## cubic CdMg3Te4 (space group No. 215), F_Te center, an ordered alloy
r2SCAN+rVV10 with HSE06 band edges results
remark: this method missed its lab check
maximum stable charge state: 1 e
minimum stable charge q_min: -1 e

## rhombohedral Bi3SbTe6 (space group No. 166), Ru_i center, an ordered alloy
DD-RSH-CAM results
remark: a lower state may be missing; a charge may not be stable; a further charge may be stable; this method missed its lab check
maximum stable charge state: 2 e
minimum stable charge q_min: 0.00 e

## 3R-MoS2 (space group No. 160), Rh_Mo center
r2SCAN+rVV10 with HSE06 band edges results
maximum stable charge state: 1 e

## hexagonal La2O3 (space group No. 164), Mn_i center
HSE06 results
remark: a lower state may be missing; a further charge may be stable; the carriers may be the host's own; a charge may not be stable; this method missed its lab check
maximum stable charge state: 5 e

## cubic Zn7MgSe8 (space group No. 216), Ir_Zn center, an ordered alloy, on the 4b site with 4 Se neighbours at a mean 2.47 Å
DD-RSH-CAM results
maximum stable charge state: 2 e
minimum stable charge q_min: -1 e

## B1 PbS, Ru_i center
DD-RSH-CAM results
remark: a lower state may be missing; a charge may not be stable; a further charge may be stable; this method missed its lab check
maximum stable charge state: 3 e

## paratellurite (TeO2), K_Te center
r2SCAN with HSE06 band edges results
maximum stable charge state: 1 e
minimum stable charge q_min: -3 e

## monoclinic As2Se3 (space group No. 14), K_As center, on the 4e site with 3 Se neighbours at a mean 2.42 Å
DD-RSH-CAM results
remark: a further charge may be stable
maximum stable charge state: 0.00 e
minimum stable charge q_min: -2 e

## rhombohedral LaAlO3 (space group R-3c), interstitial Co
HSE06 results
remark: a lower state may be missing; this method missed its lab check
maximum stable charge state: 3 e
minimum stable charge q_min: 0.00 e

## cubic Al3InAs4 (space group No. 215), Bi_In center, an ordered alloy
r2SCAN with HSE06 band edges results
maximum stable charge state: 2 e
minimum stable charge q_min: 0.00 e

## normal spinel Al2MgO4, Sb_Mg center
HSE06 results
maximum stable charge state: 3 e
minimum stable charge q_min: -1 e

## zinc-blende InP (space group F-43m), Ce on In's site
r2SCAN+rVV10 with HSE06 band edges results
remark: not checked against measurements
maximum stable charge state: 1 e
minimum stable charge q_min: 0.00 e

## 1T-HfS2 (space group No. 164), Gd_Hf center
HSE06 results
remark: not checked against measurements
maximum stable charge state: 0.00 e
minimum stable charge q_min: -1 e

## cubic TiSrO3, Rh_Sr center
DD-RSH-CAM results
maximum stable charge state: 3 e
minimum stable charge q_min: -1 e

## triclinic Ge4Se3S (space group No. 2), Zn_Ge center, an ordered alloy, on the 2i site with 1 S + 2 Se neighbours at a mean 2.53 Å
r2SCAN+rVV10 with HSE06 band edges results
remark: a charge may not be stable
maximum stable charge state: 0.00 e
minimum stable charge q_min: -2 e

## cubic BP, Sr_B center
r2SCAN with HSE06 band edges results
remark: this method missed its lab check
maximum stable charge state: 1 e
minimum stable charge q_min: -1 e

## orthorhombic ZnMgO2 (space group No. 26), Al_Mg center, an ordered alloy
DD-RSH-CAM results
remark: a further charge may be stable; this method missed its lab check
maximum stable charge state: 1 e
minimum stable charge q_min: 0.00 e

## C-type Sc2O3, Pd_i center
HSE06 results
remark: a further charge may be stable; a lower state may be missing; this method missed its lab check
maximum stable charge state: 4 e
minimum stable charge q_min: 0.00 e

## tetragonal TiBaO3, As_O center, on the 1b site with 2 Ti neighbours at a mean 2.05 Å
HSE06 results
remark: the perfect host is probably unstable at 0 K; a further charge may be stable; not checked against measurements
maximum stable charge state: 7 e

## luzonite AlGa3As4, Au_i center, an ordered alloy
HSE06 results
remark: a lower state may be missing; this method missed its lab check
maximum stable charge state: 1 e
minimum stable charge q_min: -1 e

## Ga7AlAs8 (space group F-43m), Nb on Ga's site, an ordered alloy, on the 4a site with 4 As neighbours at a mean 2.46 Å
DD-RSH-CAM results
maximum stable charge state: 1 e
minimum stable charge q_min: 0.00 e

## Al2SbAs (space group P-4m2), interstitial Ru, an ordered alloy
DD-RSH-CAM results
remark: a lower state may be missing; a charge may not be stable; this method missed its lab check
maximum stable charge state: 2 e

## 2H-MoTe2, K_Mo center
HSE06 results
remark: a further charge may be stable
maximum stable charge state: 0.00 e

## GaAlSb2 (space group P-4m2), Ag on Ga's site, an ordered alloy
DD-RSH-CAM results
maximum stable charge state: 0.00 e
minimum stable charge q_min: -2 e

## cubic AlIn3As4 (space group No. 215), Ag_Al center, an ordered alloy
HSE06 results
maximum stable charge state: 0.00 e
minimum stable charge q_min: -2 e

## tetragonal ZnMgSe2 (space group No. 115), Si_Mg center, an ordered alloy
r2SCAN+rVV10 with HSE06 band edges results
remark: a further charge may be stable
maximum stable charge state: 2 e
minimum stable charge q_min: 0.00 e

## WO3 (space group P21/c), Ce on W's site
HSE06 results
remark: a further charge may be stable; not checked against measurements
maximum stable charge state: 2 e
minimum stable charge q_min: -2 e

## cubic AlGa3P4 (space group No. 215), W_Al center, an ordered alloy
HSE06 results
maximum stable charge state: 1 e
minimum stable charge q_min: -1 e

## rhombohedral Bi2Te3 (space group No. 166), Ta_Bi center
HSE06 results
remark: this method missed its lab check
maximum stable charge state: 2 e
minimum stable charge q_min: 0.00 e

## cubic Al3GaP4 (space group No. 215), Na_Al center, an ordered alloy
DD-RSH-CAM results
remark: a charge may not be stable
maximum stable charge state: 3 e

## bixbyite In2O3 (space group No. 206), La_In center, on the 24d site with 6 O neighbours at a mean 2.19 Å
DD-RSH-CAM results
remark: a further charge may be stable
maximum stable charge state: 1 e

## antiferroelectric ZrPbO3, As_i center
r2SCAN with HSE06 band edges results
remark: a lower state may be missing; a further charge may be stable
maximum stable charge state: 5 e
minimum stable charge q_min: -3 e